DFT results

Compound	Symmetry	System	Theory	Result	observed
ZnBaGe3(112) slab	#107	-	DFT-r2SCAN	specific surface energy 0.55 J m⁻²	-
SbIF2	#29	-	r2SCAN+D4	atomic volume 24.8 Å³/atom	-
TiRaS3(10-10) slab	#194	-	r2SCAN+rVV10	E_vac − EF 4.28 eV	-
CaSrO2	#166	temperature: 600, bands: hse06, doping: 21	Boltzmann transport at a constant relaxation time (r2SCAN's bands fitted to HSE06's, with spin-orbit coupling)	thermopower at 600 K for electron doping of 10²¹ cm⁻³ within the constant scattering time approximation -72 μV K⁻¹; conductivity effective mass m*c at 600 K for an electron concentration of 10²¹ cm⁻³ 0.56 m₀; Fermi surface complexity factor at an electron concentration of 10²¹ cm⁻³ and 600 K 3.3; maximum n-type power factor at 600 K (τ = 10 fs) 30.3 μW/(cm K²); best-axis power factor S²σ at optimal electron doping at 600 K for a relaxation time of 10 fs 30.9 μW/(cm K²); ratio of the maximum n-type power factor along the best axis to the worst-axis power factor at the same carrier concentration and 600 K 1.1	-
B3 aluminium antimonide	-	gap: HSE06, wavelength: 775, thickness: 500	an independent-particle absorption spectrum (r2SCAN, shifted to HSE06's gap)	calculated optical absorption edge minus bandgap 0.98 eV; n at 775 nm 3.35; birefringence Δn at 775 nm 0.000	refractive index 3.4 (zincblende, 300 K)
AlCuSi2As4	#112	-	DFT-r2SCAN	crystallographic density Dx 4.40 g/cm³; decomposition energy (negative if stable) 12 meV per atom; crystal binding energy relative to isolated atoms 3.77 eV per atom	-
Be6SiO8	#31	-	DFT-r2SCAN	largest principal value of the r2SCAN BTE lattice thermal conductivity tensor at 300 K 108.01 W/m-K	-
UBiBaCsO7	#74	temperature: 900, bands: hse06, carriers: electrons, doping: 19	AMSET without the carriers' screening of phonons (r2SCAN's bands fitted to HSE06's, with spin-orbit coupling)	n-type Seebeck coefficient S (10¹⁹ cm⁻³, 900 K, AMSET) -544 μV K⁻¹; maximum n-type power factor at 900 K (AMSET) 2.2 μW/(cm K²); AMSET-calculated best-axis power factor (PF) at 900 K, maximized over electron concentration 6.6 μW/(cm K²); best-to-worst-axis S²σ ratio at 900 K from AMSET, at the electron concentration that maximizes the best-axis S²σ 1000; maximum n-type thermoelectric figure of merit at 900 K for an assumed κL 0.18	-
AuBaO2	#123	-	DFT-r2SCAN	shear modulus 47 GPa; elastic modulus 122 GPa	-
IrRhHf2	#63	-	Meep, on r2SCAN	contrast of the reticle's dense line/space pattern 93.3 %; best focus (BF) difference between two pitches on the photomask 6.8 nm	-
MoFeO3	#148	-	r2SCAN+U	atomic volume 11.1 Å³/atom	-
Al3O3N	#166	-	DFT-r2SCAN	formation energy from the elements -2.77 eV per atom	-